Computed values

With r2SCAN meta-GGA, we obtain for ordered NiGa₀.₅Al₀.₅ (space group No. 225) (remark: without LO-TO splitting) a highest optical phonon frequency at Γ of 315 1/cm.

With PBE0+SOC, we obtain for Al₂GeS (space group No. 122) ((110) in-plane biaxial strain of -0.5%) a calculated energy gap of 2.4 eV.

Calculations on RbAsS2 (space group Cc) (+2% biaxial strain in the (010) plane) with SCAN+rVV10 yield a volume per atom of 32 Å^3/atom.

With PET-OMat-S (machine-learned potential), we obtain for Zr₃CoZn₂ (space group No. 123) (remark: not the ground state; without LO-TO splitting) a highest optical phonon frequency at Γ of 197 1/cm.

Calculations on BaPtGaSn₂ (space group No. 107) with DFT (PBEsol) yield a bulk resistivity at room temperature of 24 μΩ-cm.

With r²SCAN+D4, we obtain for Al₂B₂SbAs₃ (space group No. 8) an electronic density of states near the Fermi level (within about 0.2 eV) of 0.056 states/eV per atom.

Calculations on LaNi₂Ga (space group No. 194) with r2SCAN meta-GGA yield a basal-plane ρe-ph at 300 K of 24.29 μΩ-cm, an e-ph resistivity at 300 K (I ∥ c) of 55.26 μΩ-cm, an electron-phonon interaction constant lambda of 0.546 and a 300 K electron mean free path of 4.082 nm.

Calculations on Mg₄AsPN₆ (space group No. 8) with DFT (PBEsol) (remark: without LO-TO splitting) yield a highest optical phonon frequency at Γ of 955 1/cm.

Calculations on As₄SiS₈ (space group No. 216) (under 2 GPa pressure) with DD-PBE0 yield a calculated energy gap of 1.5 eV.

With HSE06 hybrid DFT, we obtain for ScInGa₂N₄ (space group No. 166) a calculated energy gap of 2.6 eV.

Calculations on TiIrRhCd (space group No. 216) with r2SCAN meta-GGA yield a volume per atom of 15 Å^3/atom.

Calculations on LaInSi2 (space group P-3m1) (-4.5% biaxial strain in the (11-20) plane) with PET-OMAD-S (machine-learned potential) yield a minimum optical phonon frequency ω_min at the Γ point (imaginary modes negative) of 56.73 1/cm.